Calculated properties

Formula	Symmetry	System	Functional	Remark	Result
Ru_3 cluster on the clean GaN(10-10) surface	-	most favorable adsorption geometry found, cluster unreacted with the surface	r2SCAN+rVV10	this method missed its lab check; the intact adatom is only metastable; the flat form isn't level	−E_form per atom of the adsorbed cluster, relative to isolated adatoms (positive = stable) 1.16 eV; energy to remove one atom from the cluster as an isolated adatom 1.30 eV
slab model of the tetragonal ZrO2 (101) surface (P42/nmc, free-standing, 6 cation layers)	-	indexed on a 3.6 × 3.6 × 5.2 Å cell, with 2 H2O taken up on each face, doped with 1 Si for Zr per 45 Å² cell, dopants in the second cation layer	r2SCAN+rVV10	not checked against measurements; sensitive to the arrangement of H	change in E_vac(dopant side) − E_vac(far side) due to doping 0.30 eV
HBr on monoclinic ZrO2(001) after fluorination to 7.5 bridging F per square nanometre	-	coverage 0.93 per nm², reacted: split into Br (on Zr) and H (on O), 1 Br-H bond opened	r2SCAN+rVV10	not checked against measurements; other products may be lower	reactive adsorption energy from the gas (negative if exothermic) -1.34 eV
a-Si3N4 slab carrying 4.3 F and 4.3 NH per nm² of surface	-	etch step (*N)2(*NH)SiF + HF(g) + H2O(g) → (*N)(*NH)SiF2 + *NH + H2O(g) (HF breaking the Si-N back bond (to *N), with H2O as the proton's relay), Si site with initial bond lengths Si-F 1.59 Å and Si-N 1.69, 1.80, 1.84 Å, breaking the 1.80 Å bond, 1.16 nm² cell	r2SCAN+rVV10	one patch of a glass that a learned potential made; one site of one small amorphous model; the surface is metastable, as it has a lower form	ZPE correction to the activation energy from the adsorbed state -0.01 eV; change in zero-point energy from the separated reactants to the transition state 0.17 eV; ΔZPE for co-adsorption of both molecules prior to reaction 0.18 eV
amorphous oxide with a metal composition of In:Ga:Zn = 2:3:1	-	O atom (bonded to 2 Ga and 1 Zn; 2.74 Å from the defect) at an O vacancy with one H 3.0 Å away (charge -1; as H on metal; the missing O was bonded to 2 Ga and 1 Zn; the metals nearest to the vacant site are Zn at 1.8 Å, In at 2.0 Å, In at 2.5 Å, Ga at 3.3 Å and Ga at 3.5 Å)	LAK on r2SCAN geometries	such values missed their lab check; a learned potential made the glass; metals trap two of the electrons, and in HSE06 such forms are almost never as stable as charge +1; includes a lasting rearrangement of the glass	¹⁷O NMR quadrupolar coupling parameter C_Q 4.41 MHz
InAl3As4	P-43m, #215	P_{Al}, alloy with ordered site occupancies	hybrid DFT (HSE06)	-	most positive stable charge 2 e
4H-SiC	-	(S_{C}–H_{i}) defect complex, C(k) site, total magnetization 0 μ_B (q = +3) and 1 μ_B (q = +2)	hybrid DFT (HSE06)	a lower electronic state was found; it has rearranged away from the named sites; one charge is never the lowest (negative U); the pair isn't bound at some charges; one vibration describes it poorly; such barriers missed their lab check, and real ones can be far lower	classical hole trapping barrier from configuration-coordinate potential energy curves, defect charge +2 before capture 0.21 eV
hydrogen loss from adsorbed N2H4 (N2H4* → NH2NH* + H*) on the Ru(0001) slab carrying 1.9 preadsorbed C5H4Me groups per nm²	-	A = 1.59 nm²	RPBE//rev-vdW-DF2	-	transition-state energy relative to the adsorbed reactant 0.90 eV; reverse E_a relative to isolated adsorbed products 1.42 eV
Mo(110) with no preadsorbed species	-	band of the C-O stretch of O bonded to C and two Mo (the lower in wavenumber of 2 such; one mode per cell) at the reacting site after the step CoCp(CO)2 → Co(C5H5)(CO)* + CO*, simulation cell of 1.1 nm²	rev-vdW-DF2	the product may have lower forms	bond length averaged over the stretching bonds 1.350 Å
amorphous oxide with a metal composition of In:Ga:Zn = 5:1:3	-	O atom (bonded to 2 In and 2 Zn; 2.51 Å from the defect) at an O vacancy with one H 2.4 Å away (charge -1; as H on metal; the missing O was bonded to 2 In, 1 Ga and 1 Zn; the metals nearest to the vacant site are In at 1.5 Å, In at 1.8 Å, Zn at 2.6 Å, Ga at 2.9 Å and Zn at 3.7 Å)	HSE06 on r2SCAN geometries	such values missed their lab check; a learned potential made the glass; it may ionize in a larger cell; metals trap two of the electrons, and in HSE06 such forms are almost never as stable as charge +1	¹⁷O NMR quadrupolar coupling parameter C_Q 2.02 MHz
gaseous BCl2(NC4H8)	-	name: dichloro(pyrrolidino)borane	CCSD(T)//ωB97X-D3(BJ)	-	ionisation energy (vertical) 9.41 eV
β-ZrF4(100) slab with one ZrF4 unit added	-	ligand transfer F* + SiCl3(CH3) → Cl* + SiFCl2(CH3), which hands Cl to the added Zr atom (originally bonded to 6 F), cell area 1.54 nm²	RPBE//r2SCAN+rVV10	not checked against measurements	initial-state adsorption energy E_ads (negative values indicate binding) 0.28 eV; ΔE (separated reactants → separated products) 0.10 eV; reaction energy with products still adsorbed, relative to the separated reactants 0.23 eV; energy change on desorption of the gaseous product -0.13 eV; ΔE_rxn (separated reactants → separated products, lowest-energy surface configuration found) -0.09 eV
thermal ALD of ScSi on Sc/Si-terminated ScSi(010) (axes c < a < b) from ScBr3, then SiCl4, then H2	-	doses: 10 Pa for 2 s then 100 Pa for 10 s then 100 Pa for 10 s, with 5 s purges	a mean-field microkinetic model on r2SCAN+rVV10//rev-vdW-DF2 (worse than guessing on published processes)	this model missed its lab check; the model has no silicide that is richer in Si; saturation is unsure, as dense layers rebuild the surface; no growth of ScSi; that may be false, as this functional puts deposition too far uphill	net GPC (Sc, 400 °C) 0.00 atoms/nm²
GaAs	F-43m	Ga vacancy at the Ga core of the perfect 60° dislocation, Burgers vector 1/2⟨110⟩, line along ⟨110⟩, glide plane (111), core structure: glide set, with a 5/7 ring and a single period, one defect per 16.0 Å of line	DFT (r2SCAN)	not checked against measurements; includes the potential of a charged line, which depends on the cell	Fermi level above the bulk VBM at which the defect at the core changes between charge states 0 and -1 0.26 eV
amorphous InGaZnO4 generated with a cooling rate of 3 K/ps	-	O atom (bonded to 2 Ga and 1 Zn; 3.91 Å from the defect) at interstitial H (charge -1; as a hydroxyl; nearest metals Zn at 2.5 Å, In at 2.5 Å, Zn at 2.5 Å, In at 2.6 Å and Zn at 2.6 Å)	DFT (r2SCAN)	such values missed their lab check; a learned potential made the glass; it may ionize in a larger cell; metals trap two of the electrons, and in HSE06 such forms are almost never as stable as charge +1; includes a lasting rearrangement of the glass; the sign means little, as η is near 1	¹⁷O NMR quadrupolar coupling parameter C_Q 4.88 MHz; electric field gradient asymmetry parameter 0.94
WZ Al0.67Sc0.33N(0001) between (0001)-oriented cobalt plates with no voltage across them	-	8 cation planes thick, ordered alloy with zigzag chains of the rarer cation, hcp Co strained to fit the film, abrupt single-domain model, at the interface that the polarization points away from	r2SCAN+rVV10	not checked against measurements; an electrode reconstructed	number of contacts from film N to electrode Co, normalized by interface area 18.1 per nm²; shortest N(film)–Co(electrode) distance 1.94 Å; average N(film)–Co(electrode) contact distance 2.15 Å; number of contacts from film Al to electrode Co, normalized by interface area 15.7 per nm²; shortest Al(film)–Co(electrode) distance 2.60 Å; average Al(film)–Co(electrode) contact distance 2.78 Å
hexagonal La2O3	P-3m1, #164	Co_{La}, charge +1, spin 5/2, about C3v symmetry, nucleus: O with 1 Co at 1.79 Å and 3 La at 2.62 to 2.70 Å, 1.79 Å from the atom with the most spin, mean of 3 alike	hybrid DFT (HSE06)	-	N_p↑ − N_p↓ in the atom's PAW sphere 0.378 electrons
β-Ga2O3	C2/m	Li on Ga's site next to Zn on Ga's site, charge 0, spin 1/2, on the Ga site with 4 O at a mean 1.84 Å and the Ga site with 4 O at a mean 1.84 Å, about C1 symmetry, nucleus: Ga with 6 O at 1.96 to 2.09 Å, 3.28 Å from the atom with the most spin	PBEsol on HSE06 geometries	the isotropic part lacks core polarization	gallium-69 contact hyperfine constant -29.4 MHz; dipolar hyperfine coupling T(⁶⁹Ga) (A∥ = A_iso + 2T) -0.44 MHz
MoI4* + H* → MoI3* + HI* on Si-terminated tetragonal MoSi2(112) at a precoverage of 7.3 H/nm²	-	A = 1.24 nm²	harmonic transition-state theory on optB88-vdW//rev-vdW-DF2	the same calculation in rev-vdW-DF2 missed its lab check on clean surfaces' barriers; the surface itself rearranges; the layer rearranges into a higher form than its reference, and a lower one may exist; it may split as it lands; only an estimate, as no saddle converged; may be too fast, as any rise to the separated fragments isn't counted	log10 of the forward rate constant in site⁻¹ s⁻¹ at 200 °C and unit coverages -6.9; log10 of the forward rate constant in site⁻¹ s⁻¹ at 300 °C and unit coverages -3.4; log10 of the forward rate constant in site⁻¹ s⁻¹ at 400 °C and unit coverages -1.0
Ta2N	P-31m, #162	V_N–P complex, most favorable of the nonequivalent N sites, P in 6-fold Ta coordination, counting the cost of creating the vacancy, chemical potentials of P from gaseous P2 and of N from its elemental phase	RPBE on rescaled r2SCAN geometries	not checked against measurements	solution energy without ZPE correction 2.07 eV; solution energy with zero-point vibrational energy (ZPVE) evaluated at the r2SCAN level 2.14 eV
SiO2(101) surface (α-cristobalite) bearing 4.9 OH/nm² as single silanols	-	reaction O-Co(C5H5)* + H2O2 → O-Co(OOH)* + CpH (co-reactant's ligand exchange; following O-H* + CoCp2 → O-Co(C5H5)* + CpH; the grafted Co is bonded to one O and one OH of the surface), surface supercell of 1.63 nm²	transition-state theory on rev-vdW-DF2//r2SCAN+rVV10	r2SCAN+rVV10 missed its lab check on barriers; a lower path may exist; a spin crossing wasn't calculated; the products lie above the transition state; the reference surface isn't in its lowest form; the reference surface relaxed to a lower form; the surface rearranged as it relaxed	decadic logarithm of the rate per available site in 1/s, from the gas phase over the barrier, at 1 Torr and 300 °C 1.8; decadic logarithm of the rate per available site in 1/s, from the gas phase over the barrier, at 1 Torr and 400 °C 1.8; common logarithm of the rate constant in s⁻¹ for the adsorbed reactant to cross the barrier at 100 °C -3.8; common logarithm of the rate constant in s⁻¹ for the adsorbed reactant to cross the barrier at 200 °C -0.1; common logarithm of the rate constant in s⁻¹ for the adsorbed reactant to cross the barrier at 300 °C 2.3; common logarithm of the rate constant in s⁻¹ for the adsorbed reactant to cross the barrier at 400 °C 4.0
otherwise H-covered Ge(001)-2×1	-	reaction Ge2H6(g) → Ge2H5* + H* (dissociative adsorption; Ge2H5 goes to the Ge atom and H to the Sn atom) at the two atoms of one dimer (bare Ge and bare Sn), 2.56 nm² cell	RPBE//r2SCAN+rVV10	not checked against measurements	binding energy before reaction (negative if bound) 0.26 eV; reaction energy from separated reactants to product -0.61 eV
gaseous ZnCl(OH)	-	name: chloro(hydroxo)zinc	binary-encounter-Bethe (BEB) theory on G0W0 levels//ωB97X-D3(BJ)	not checked against measurements	electron-impact ionization rate constant (Maxwellian EEDF, T_e = 2 eV) 1.2e-16 m³/s; electron-impact ionization rate constant (Maxwellian EEDF, T_e = 3 eV) 1.2e-15 m³/s; electron-impact ionization rate constant (Maxwellian EEDF, T_e = 5 eV) 9e-15 m³/s; electron-impact ionization rate constant (Maxwellian EEDF, T_e = 10 eV) 5.1e-14 m³/s
bare (111)-oriented iridium surface	-	C atom (bonded to 3 H and C) of intact adsorbed (1,3-cyclohexadiene)(methylcyclopentadienyl)iridium, at a coverage of 0.98/nm²	PBEsol ΔSCF on r2SCAN+rVV10 geometries	not checked against measurements; partly dissociated, with a bond stretched by over 18%	core-level C 1s binding-energy shift (relative to C bonded to 3 H and C in gaseous Ir(MeCp)(chd), after adding the adsorbate-free surface's work function) -0.76 eV